First-principles data

Compound	Functional	Remark	Breaking Hf-C bond distance at the TS [angstrom]	Bader charge on the adsorbate in the transition state (net) [e]	ZPE correction to the forward barrier [eV]
reaction Hf(MeCp)(NH3)* → Hf(NH3)* + (MeCp)* on Hf/N-terminated HfN(100)	rev-vdW-DF2	the saddle has no imaginary mode on a rigid slab; DFT didn't follow the whole path	3.62	-0.37	-0.03